crystal  symmetry  system  functional  result
AlPbAsSe  P4/mmm, #123  -  DFT-PBE  enthalpy of formation -0.17 eV atom⁻¹
Mg2SSe  P3m1, #156  -  PET-MAD-S 1.6 (machine-learned potential)  lowest zone-center optical phonon frequency (negative if imaginary) 44.36 cm⁻¹
Cd4PTe2Br  Pmm2, #25  +0.8% uniaxial strain along [100]  GLLB-SC  CBM effective mass 0.11 m_0
FeZrBa2O6  Fm-3m, #225  -  MACE-MPA-0 (machine-learned potential)  atomic volume 14.3 Å^3/atom